DFT results

[HSE06@PBE] HfSnO4 (space group Cmmm), neutral O vacancy (next to 1 Hf and 2 Sn), 24-atom cell: calculated widest gap near the Fermi level = 1.852 eV, calculated gap between filled and empty levels = 1.852 eV